Computed values

monoclinic hafnia, Os incorporated on the Hf sublattice (Os_Hf), charge +1, spin 3/2, about C1 symmetry, nucleus: O with 1 Os at 2.05 Å and 3 Hf at 2.18 to 2.33 Å, 2.05 Å from the atom with the most spin by HSE06 hybrid DFT -> a_iso(¹⁷O) -4.02 MHz, ¹⁷O anisotropic HFCC A_aniso (A∥ = A_iso + 2A_aniso) 2.83 MHz, ¹⁷O quadrupole coupling constant -3.43 MHz, η 0.18, spin-up minus spin-down electron count in the atom's Voronoi cell 0.090 electrons, s-orbital spin population in the atom's PAW sphere 0.002 electrons
theta-Al2O3 (space group C2/m), Si on Al's site next to interstitial H, charge +1, spin 1/2, on the Al site with 4 O at a mean 1.77 Å, about C1 symmetry, nucleus: O with 3 Al at 1.76 to 1.86 Å, 2.27 Å from the atom with the most spin by PBEsol on HSE06 geometries (remark: this charge is never the stable one) -> a_iso(¹⁷O) -27.4 MHz, ¹⁷O anisotropic HFCC A_aniso (A∥ = A_iso + 2A_aniso) -5.57 MHz, ¹⁷O quadrupole coupling constant 2.78 MHz, spin-up minus spin-down electron count in the atom's Voronoi cell 0.034 electrons
α-quartz silicon dioxide, Hf-Hf pair (Hf_Si–Hf_Si), charge -1, spin 1/2, about C1 symmetry, nucleus: O with 1 Si at 1.58 Å and 1 Hf at 1.95 Å, 3.7 Å from the atom with the most spin by HSE06 hybrid DFT -> a_iso(¹⁷O) -28.1 MHz, ¹⁷O anisotropic HFCC A_aniso (A∥ = A_iso + 2A_aniso) -3.06 MHz, ¹⁷O quadrupole coupling constant -3.03 MHz, η 0.23, spin-up minus spin-down electron count in the atom's Voronoi cell 0.069 electrons, s-orbital spin population in the atom's PAW sphere 0.003 electrons
ordered Hf₀.₅Zr₀.₅O₂ (space group Pc), Sc-vacancy pair (Sc_Hf–V_O), polar orthorhombic phase, Hf and Zr in alternate (001) planes, charge 0, spin 1/2, on the O site with 2 Hf and 1 Zr at a mean 2.11 Å, about C1 symmetry, nucleus: O with 1 Hf at 2.03 Å, 1 Zr at 2.13 Å and 1 Sc at 2.14 Å, 3.15 Å from the atom with the most spin by PBEsol on HSE06 geometries -> a_iso(¹⁷O) -9.23 MHz, ¹⁷O anisotropic HFCC A_aniso (A∥ = A_iso + 2A_aniso) -2.40 MHz, ¹⁷O quadrupole coupling constant 0.66 MHz, spin-up minus spin-down electron count in the atom's Voronoi cell 0.038 electrons